Calculations on Ag₂CuGaF₆ in P2₁/c with r²SCAN yield a density of states at the Fermi level of 0.24 per eV per atom.
Calculations on C₁₇H₁₆ClCuN₃O₂ in P2₁ with r²SCAN+rVV10 yield a number of electrons in occupied 2p states per N atom of 3.6, an occupied N 2p band center relative to the valence band maximum of -5.88 eV, a number of electrons in occupied 1s states per H atom of 0.6, an occupied H 1s band center relative to the valence band maximum of -6.21 eV, a number of electrons in occupied 3d states per Cu atom of 9.3 and an occupied Cu 3d band center relative to the valence band maximum of -2.28 eV.
Calculations on Ba₄Pd₄Ga in P4₂/n with r²SCAN yield a Ba 5d partial density of states at the Fermi level per eV per Ba atom of 0.64, a Pd 4d partial density of states at the Fermi level per eV per Pd atom of 0.14, a Ga 4s partial density of states at the Fermi level per eV per Ga atom of 0.082 and a Ga 4p partial density of states at the Fermi level per eV per Ga atom of 0.62.
Calculations on the 193Ir Mössbauer spectrum of YIr6Ge3Si in P-6m2 with r²SCAN yield an average isomer shift relative to Ir metal of -0.89 mm/s.
Calculations on CsBe₂Br₅ in C2 with r²SCAN+rVV10 yield a number of electrons in occupied 5p states per Cs atom of 6.0, an occupied Cs 5p band center relative to the valence band maximum of -6.34 eV, a number of electrons in occupied 4p states per Br atom of 5.3 and an occupied Br 4p band center relative to the valence band maximum of -1.43 eV.
With r²SCAN, we obtain for HfNiAl₂ in P4/mmm an average Bader charge of Hf of 0.60 e, an average Bader charge of Ni of -2.02 e and an average Bader charge of Al of 0.71 e.
Calculations on Rb₄U₃PuO₁₂ in I4/mmm with HSE06 yield a calculated E_gap of 2.84 eV.
Calculations on titanium trifluoride in C2/c with r²SCAN+U yield a μ_0M_s of 0.21 T.